First-principles data

Q: What does PW6B95-D3(BJ)//ωB97X-D3(BJ) give for the gas-phase reaction between SiH(CH3)3 and SiH2 yielding the insertion product CH3Si(CH3)2SiH3?
A: The ΔH_rxn at 298 K is -229.4 kJ mol⁻¹.

Q: What does r²SCAN+rVV10 give for one copper atom on free-standing monolayer 1H-WSe2 with a vacancy of one tungsten and three of its selenium neighbours (cut from the upper face) (where it lands from above)?
A: The net Bader charge of Cu is 0.24 e, the m_Hirshfeld(Cu) is 0.03 μB, the N↑ − N↓ is 1 μB, the d_min(Cu–Se) is 2.30 angstrom and the d_min(Cu–W) is 2.71 angstrom.

Task: estimate the r2SCAN meta-GGA result for polar orthorhombic (Pca21) Hf0.5Zr0.5O2 with Sr on 3.12% of the cation sites and compensating vacancies on 1.56% of the O sites ((111) film at +2% biaxial strain, one quasi-random Zr16Hf15SrO63 cell, single domain, axis 1 the long one and 3 along the polarization as counted from fluorite) (remark: not checked against measurements).
Answer: stress-form piezoelectric constant (e33) -1.36 C m⁻², stress-form piezoelectric constant (e31) -2.67 C m⁻², stress-form piezoelectric constant (e32) -1.93 C m⁻², stress-form piezoelectric constant (e15) -0.52 C m⁻² and stress-form piezoelectric constant (e24) 0.57 C m⁻²

Task: estimate the HSE06 on r²SCAN geometries result for a Zn atom (neighbours O at 2.06, 2.06, 2.07, 2.11 and 2.12 Å; H at 2.13 Å; nearest metal Zn at 2.77 Å; 2.13 Å from the defect) at interstitial H (charge 0; as H on metal; nearest metals Zn at 1.7 Å, Zn at 2.1 Å, Zn at 2.8 Å, Zn at 3.0 Å and Zn at 3.1 Å) in amorphous indium zinc oxide with an atomic In:Zn ratio of 1:3 (remark: a learned potential made the glass; the structure isn't a minimum in HSE06; the isotropic part lacks core polarization; this form is never the stable one in HSE06).
Answer: isotropic HFCC of ⁶⁷Zn -20.4 MHz, principal ⁶⁷Zn HFCC (smallest in magnitude) -17.2 MHz, principal ⁶⁷Zn HFCC (middle in magnitude) -21.0 MHz and largest-magnitude ⁶⁷Zn A-tensor principal component -22.9 MHz

Task: estimate the r²SCAN+rVV10 result for the reaction Si-N + H2 → Si-H + H-N of one molecule with one Si-N bond in amorphous SiN:H containing 20 at.% hydrogen (modeled as Si44N62H26) (at one 1.78 Å bond picked for a low product, with the attacked Si bonded to 4 N, and the leaving N to 3 Si at angles of 124° and 124° to the bond, before the molecule comes) (remark: the glass is a bond-switching model).
Answer: net atomic charge on the attacked Si (Bader) 3.05 e and AIM charge on the departing nitrogen atom -2.28 e

Q: What does rev-vdW-DF2 give for Al(OEt)3 adsorbed on bare Cu(111) (coverage 0.67 per nm², intact)?
A: The shortest Al_ads–Cu_surf bond distance is 2.48 angstrom.

Q: What does HSE06 on r²SCAN+rVV10 geometries give for the perovskite modification of SrTiO3 ((110) film clamped to the lattice of SrRuO3, space group Cc) (remark: not checked against measurements; its symmetry isn't settled)?
A: The theoretical band gap is 3.51 eV.

Q: What does r2SCAN meta-GGA give for an oxygen divacancy (V_O–V_O) in quartz-type germanium oxide (in its lowest form at each charge) (remark: the supercell may bias an open shell's anisotropy; not checked against measurements)?
A: The change in formation energy per unit tensile biaxial strain in the (001) plane for charge state -1 with the Fermi level at the valence band maximum is -3 meV/%, the minimum ∂E_form/∂ε over orientations, uniaxial tension along [100] with lateral relaxation, charge state -1, Fermi level at Ev is -3 meV/% and the formation energy change per unit tensile strain under [100] uniaxial stress, highest value over orientations, q = -1, EF at the valence band maximum is 2 meV/%.

Task: estimate the LAK on r²SCAN geometries result for an In atom (bonded to 5 O at 2.04 to 2.34 Å) in amorphous InGaZnO4 generated with a cooling rate of 270 K/ps (defect-free, quenched sample 5) (remark: such values missed their lab check, which had only other elements; a learned potential made the glass; the sign means little, as η is near 1).
Answer: indium-115 quadrupolar coupling C_Q -289 MHz

Q: What does CCSD(T)//ωB97X-D3(BJ) give for the gas-phase dissociation AlMe2(vinyl) → AlMe2 + C2H3 (remark: not checked against measurements)?
A: The bond dissociation energy at 0 K is 3.95 eV.

Q: What does HSE06 hybrid DFT give for a calcium substitutional (Ca_Ge) in Ge (germanium) (with the pure elements as reservoirs) (remark: an unsure finite-size correction; not converged with the cell's size; not checked against measurements)?
A: The formation energy (charge 0, Fermi level at VBM) is 2.27 eV.

Task: estimate the B3LYP-D4/C-PCM result for the second transition state in the aqueous cleavage of the Si-N bond of SiCl(OH)2-NHSiH3 (a cluster model of nitride with leftover Cl) by HF with H3O⁺ (3 further explicit waters, etchant at 1 mol/L, its parts already together, associative path; at this point: Si-N breaks).
Answer: distance between the central Si and the leaving N 2.523 angstrom and magnitude of the imaginary frequency ν‡ 58 cm^-1

Q: What does r²SCAN-D4//ωB97X-D3(BJ) give for the gas-phase dissociative ionization e⁻ + CH2FCH2 → CH2F + CH2⁺ + 2 e⁻ (parent molecule: 2-fluoroethyl radical) (remark: not checked against measurements)?
A: The 0 K thermochemical limit for the reaction is 14.67 eV.

Q: What does PBEsol ΔSCF on r²SCAN+rVV10 geometries give for a Ti atom (in Cl2HOTi; bonded to O and 2 Cl, and to 2 O of the surface) of the adsorbed product of the step O-TiCl3* + H2O → O-TiCl2(OH)* + HCl (earlier: TiCl4 binds at O-H and loses Cl as HCl) on hydroxylated anatase TiO2(001), with 4.7 terminal OH per nm² (coverage 0.78 per nm²) (remark: its lab check passed, but had no case like this; the real surface's full reconstruction is left out; the product may have lower forms; less sure, as electrons probably drifted into a level that the hole pulls down; less sure for a transition metal in a compound)?
A: The Ti 2p3/2 core-level shift with respect to the substrate line is 0.01 eV.

Task: estimate the r2SCAN meta-GGA result for As on N's site next to F on N's site in wurtzite GaN (P63mc) (charge +2) (remark: such values missed their lab check).
Answer: initial-state N 1s BE shift vs. the perfect crystal (avg. of 2 atoms, 3.5 Å from defect center) 0.98 eV, N 1s EB(defective) − EB(pristine) in the initial-state picture for an atom 3.9 Å from the defect centre 1.02 eV, initial-state N 1s BE shift vs. the perfect crystal (avg. of 2 atoms, 4.1 Å from defect center) 0.90 eV and initial-state N 1s BE shift vs. the perfect crystal (avg. of 2 atoms, 4.5 Å from defect center) 0.86 eV

Q: What does r2SCAN meta-GGA give for the bcc Mo Σ13 (431)[-111] symmetric tilt grain boundary containing Ta (substituting for Mo 2.9 Å from the boundary plane, one solute atom per 1.01 nm²) (remark: this method missed its lab check)?
A: The solute binding energy relative to a substitutional site in bulk Mo, negative if bound is 0.11 eV.

Q: What does RPBE on rescaled PBEsol geometries give for the step along [001] on the (110) surface of NiAl (Pm-3m) (unreconstructed, one layer high, from the vicinal (320) surface with terraces 10.1 Å wide, lowest-energy edge termination in PBEsol at midway chemical potentials, whose least coordinated atom is Al with 8 neighbours, with 0.5 more Al atoms per period than the crystal and its terraces would have) (remark: such dipoles came out smaller than the few measured ones)?
A: The step-edge dipole p_step per unit cell along the step (positive if the work function drops) is 0.234 D.

Q: What does CCSD(T)//ωB97X-D3(BJ) give for gaseous Mo(CO)2(NH3) (name: amminedicarbonylmolybdenum) (remark: not checked against measurements)?
A: The VDE of the anion is 0.81 eV.

Task: estimate the CCSD(T)//PBE0-D3(BJ) result for the gas-phase reaction [ZnH(NEtMe)]2 → 2 ZnH(NEtMe) (remark: not checked against measurements).
Answer: ΔH_diss(298 K) 165.6 kJ mol⁻¹

Task: estimate the rev-vdW-DF2//PBE0-D3(BJ) result for the gas-phase reaction Ta((CH3)3CN)(N(CH3)2)3 → Ta(N(CH3)2)3 + (CH3)3CN (remark: not checked against measurements; a species has a lower, rearranged form).
Answer: enthalpy of reaction at 298 K 587.0 kJ mol⁻¹

Task: estimate the B2GP-PLYP-D3(BJ)//ωB97X-D3(BJ) result for the splitting of a free IrOBr4 molecule into neutral IrBr4 and O fragments (remark: not checked against measurements; a ground state's spin is unsure).
Answer: bond dissociation energy at 0 K 3.26 eV

Q: What does HSE06 on r²SCAN geometries give for an O atom (bonded to 2 Ga and 1 Zn; 3.55 Å from the defect) at an O vacancy holding one H (charge -1; as H on metal; the missing O was bonded to 3 Ga; nearest metals Ga at 1.8 Å, Ga at 2.2 Å, Ga at 2.4 Å, Ga at 2.8 Å and Zn at 3.2 Å) in amorphous indium gallium zinc oxide with an atomic ratio of In:Ga:Zn = 1:4:1 (remark: such values missed their lab check; a learned potential made the glass; it may ionize in a larger cell; metals trap two of the electrons, and in HSE06 such forms are almost never as stable as charge +1)?
A: The ¹⁷O quadrupole coupling C_Q (eQV_zz/h) is 5.27 MHz.

Task: estimate the r²SCAN + Boltzmann transport with a constant mean free path result for orthorhombic ScNiGe (Pnma) (r2SCAN structure, axes b < a < c) (remark: not checked against measurements).
Answer: transverse ordinary magnetoresistance Δρ/ρ0 (three-axis mean, B × mean free path = 100 T·nm) 1.7 %, transverse ordinary magnetoresistance Δρ/ρ0 (three-axis mean, B × mean free path = 1000 T·nm) 35 %, longitudinal orbital MR (three-axis average, field × mean free path = 100 T nm) 0.93 % and longitudinal orbital MR (three-axis average, field × mean free path = 1000 T nm) 18 %

Q: What does transition-state theory with Eckart tunneling on ωB97M-V//ωB97X-D3(BJ) give for the gas-phase reaction Si(CH3)3(N(CH3)2) + SiF(OH)(OSiH3)2 → Si(CH3)3(OSiF(OSiH3)2) + HN(CH3)2 (second reactant: a molecular model of a silanol beside a fluoride; surface modeled: silica) (remark: not checked against measurements)?
A: The high-pressure-limit log₁₀(reaction efficiency per collision) at 100 °C is -10.9, the high-pressure-limit log₁₀(reaction efficiency per collision) at 200 °C is -10.4, the high-pressure-limit log₁₀(reaction efficiency per collision) at 300 °C is -10.1 and the high-pressure-limit log₁₀(reaction efficiency per collision) at 400 °C is -9.8.

Q: What does r2SCAN meta-GGA give for hexagonal SiC (4H, P6₃mc) with 1.3×10²¹ Sn atoms/cm³ occupying 2.78% of the Si positions (periodic array of neutral dopants, site beside 4 C (hexagonal), at the undoped r2SCAN lattice, site symmetry 3m) (remark: not checked against measurements; another form is close in energy, and other methods may prefer it)?
A: The ⟨dNN⟩ around Sn is 2.079 angstrom, the shortest nearest-neighbour bond length at the tin atom is 2.076 angstrom, the max. Sn NN distance is 2.090 angstrom, the displacement Δr of Sn relative to the host lattice site is 0.01 angstrom, the mean nearest-neighbour distance at the substitution site in the pristine host is 1.888 angstrom and the mean lattice strain Δa/a on cell relaxation is 0.445 %.

Task: estimate the LAK on r²SCAN geometries result for a Ga atom (bonded to 4 O; 3.62 Å from the defect) at an O vacancy holding two H (charge +2; as one H on metal and a hydroxyl; the missing O was bonded to 1 In and 3 Zn; nearest metals Zn at 2.0 Å, Zn at 2.0 Å, In at 2.1 Å, Zn at 2.4 Å and Zn at 3.6 Å) in amorphous indium gallium zinc oxide with an atomic ratio of In:Ga:Zn = 1:1:2 (remark: such values missed their lab check; a learned potential made the glass; the sign means little, as η is near 1).
Answer: ⁷¹Ga quadrupolar coupling constant C_Q -17.8 MHz

Q: What does ωB97M-V//PBE0-D3(BJ) give for the gas-phase reaction SiH3(OSiMe3) → SiH3 + OSiMe3 (remark: not checked against measurements)?
A: The bond-breaking enthalpy at 298 K is 535.4 kJ mol⁻¹, the reaction Gibbs free energy at 298 K and 1 bar is 488 kJ mol⁻¹, the reaction Gibbs free energy at 500 K and 1 bar is 453 kJ mol⁻¹ and the reaction Gibbs free energy at 700 K and 1 bar is 418 kJ mol⁻¹.

Task: estimate the DFT-LDA result for polar orthorhombic (Pca21) Hf0.5Zr0.5O2 with Y on 6.25% of the cation sites and compensating vacancies on 1.56% of the O sites ((111) film at -3% biaxial strain, one quasi-random Hf15Zr15Y2O63 cell, uniform polarization reversal with the polar and spacer layers swapping roles) (remark: the same calculation in r2SCAN+rVV10 missed its lab check; real films switch at far lower fields).
Answer: forward-switching intrinsic Ec, from the steepest gradient of the energy–polarization path 10.2 MV/cm and Ec,int from the path's maximum slope, backward direction 7.1 MV/cm

Task: estimate the PBE0-D3(BJ)//ωB97X-D3(BJ) result for the gas-phase dissociative electron attachment e⁻ + Ir(acac)(cod) → Ir(acac)⁻ + cod (acac: acetylacetonato, cod: 1,5-cyclooctadiene) (remark: not checked against measurements; a ground state's spin is unsure).
Answer: 0 K thermochemical limit for the reaction 4.54 eV

Q: What does transition-state theory on r²SCAN+rVV10 give for the reaction O-H* + HfI4 → O-HfI3* + HI at a full inhibitor layer of (dimethylamino)trimethylsilane (bound by SiMe3(NMe2) + H* → SiC3H9* + C2H7N; 2.8 per nm²) on OH-terminated amorphous SiO2 (4.1 OH nm⁻²) (1.45 nm² cell, gas at 10 Pa) (remark: not checked against measurements; an unconfirmed saddle; one patch of a glass that a learned potential made; the slab has a lower form; with estimated vibrations)?
A: The log10 of the net rate per site in s⁻¹ at 150 °C, for this reaction in the absence of competing ones is -18.7, the log10 of the net rate per site in s⁻¹ at 250 °C, for this reaction in the absence of competing ones is -15.4 and the log10 of the net rate per site in s⁻¹ at 350 °C, for this reaction in the absence of competing ones is -13.0.

Q: What does rev-vdW-DF2 give for Co(acac) adsorbed on Al/Co-terminated CoAl(110) (acac: acetylacetonate) (remark: the program warned about an electronic state)?
A: The q_Bader(ads) is -1.32 e, the ΔWF on adsorption, 0.91 nm² per adsorbate is -0.88 eV and the highest harmonic vibrational frequency of the adsorbate is 3038 cm^-1.

Task: estimate the r²SCAN+rVV10 result for a neutral C atom on Si's site in H-covered Si(001)-2×1, strained by +1.5% in its plane (2.44 nm² cell).
Answer: average C–host bond length in the topmost atomic layer 1.97 angstrom, d_mean of the C–host bonds, C in the 2nd atomic layer 1.99 angstrom, mean length of the C atom's bonds to the host (in the third atomic layer (between the dimer rows)) 2.04 Å, mean length of the C atom's bonds to the host (in the third atomic layer (under a dimer row)) 1.98 Å, mean length of the C atom's bonds to the host (in the fourth atomic layer (between the dimer rows)) 2.04 Å and mean length of the C atom's bonds to the host (in the fourth atomic layer (under a dimer row)) 2.00 Å